First-principles data

formula; space group; functional; result
Zn2Zr; P63/mmc; r2SCAN meta-GGA; "elastic constant C11 215 GPa; elastic constant C12 74.0 GPa; elastic constant C13 66.0 GPa; elastic constant C33 192 GPa; elastic constant C44 94.3 GPa"
ZnAuCuMn; F-43m; r2SCAN meta-GGA; "elastic constant C11 127 GPa; elastic constant C12 125 GPa; elastic constant C44 67.8 GPa"
RuMnTaTi; F-43m; r2SCAN meta-GGA; "elastic constant C11 467 GPa; elastic constant C12 128 GPa; elastic constant C44 92.5 GPa"
Cu2SiTe2Se; Cmc21; r2SCAN meta-GGA; "elastic constant C11 105 GPa; elastic constant C12 46.0 GPa; elastic constant C13 33.3 GPa; elastic constant C22 103 GPa; elastic constant C23 32.1 GPa; elastic constant C33 122 GPa"
SrCo3O13P3; P21/m; r2SCAN+U; "elastic constant C44 30.9 GPa; elastic constant C55 41.1 GPa; elastic constant C66 47.9 GPa; elastic constant C15 -16.9 GPa; elastic constant C25 -5.4 GPa; elastic constant C35 -6.4 GPa"
Cu2CrS4; I-42m; r2SCAN+rVV10; "elastic constant C11 122 GPa; elastic constant C12 19.9 GPa; elastic constant C13 14.0 GPa; elastic constant C33 33.1 GPa; elastic constant C44 13.1 GPa; elastic constant C66 24.2 GPa"
V2ZrMnO6; P1; r2SCAN+U; "elastic constant C44 73.0 GPa; elastic constant C55 70.8 GPa; elastic constant C66 76.1 GPa; elastic constant C14 2.6 GPa; elastic constant C15 1.7 GPa; elastic constant C16 -0.8 GPa"
PbRbPS4; P212121; r2SCAN+rVV10; "elastic constant C44 12.9 GPa; elastic constant C55 0.9 GPa; elastic constant C66 10.2 GPa"
ordered Hg0.25Cd0.75O; Pmn21; r2SCAN meta-GGA; "elastic constant C11 135 GPa; elastic constant C12 113 GPa; elastic constant C13 89.6 GPa; elastic constant C22 134 GPa; elastic constant C23 89.7 GPa; elastic constant C33 85.4 GPa"
Ga2ZnHf; P4/mmm; r2SCAN meta-GGA; "elastic constant C11 209 GPa; elastic constant C12 64.9 GPa; elastic constant C13 67.1 GPa; elastic constant C33 227 GPa; elastic constant C44 65.8 GPa; elastic constant C66 78.6 GPa"
C6H18I4N2Pb; P21/c; r2SCAN+rVV10; "elastic constant C44 8.1 GPa; elastic constant C55 8.7 GPa; elastic constant C66 6.8 GPa; elastic constant C15 -2.7 GPa; elastic constant C25 -0.2 GPa; elastic constant C35 -1.1 GPa"
TiCrF6; P-1; r2SCAN+U; "elastic constant C45 4.8 GPa; elastic constant C46 -3.5 GPa; elastic constant C56 32.5 GPa"
zinc-blende cobalt mononitride; -; r2SCAN meta-GGA; "elastic constant C11 245 GPa; elastic constant C12 174 GPa; elastic constant C44 73.6 GPa"
C9H10NO9Sm; P-1; r2SCAN+rVV10; "elastic constant C45 -5.1 GPa; elastic constant C46 -0.2 GPa; elastic constant C56 -2.1 GPa"
GaYBa2O5; P21/c; r2SCAN meta-GGA; "elastic constant C44 56.7 GPa; elastic constant C55 36.7 GPa; elastic constant C66 42.3 GPa; elastic constant C15 29.9 GPa; elastic constant C25 8.1 GPa; elastic constant C35 15.7 GPa"
Sr2CuH2Se4O12; P-1; r2SCAN meta-GGA; "elastic constant C11 110 GPa; elastic constant C12 18.4 GPa; elastic constant C13 26.6 GPa; elastic constant C22 70.8 GPa; elastic constant C23 15.1 GPa; elastic constant C33 64.5 GPa"